formula & theory & remark & adsorption energy (negative if bound) [eV] & formation energy (against CH4(g) and H2(g)) [eV] \\
\hline
CH3CH2CH2CH3 adsorbed on Al/Ir-terminated IrAl(110) & rev-vdW-DF2 & this method missed its lab check & -0.43 & 1.53 \\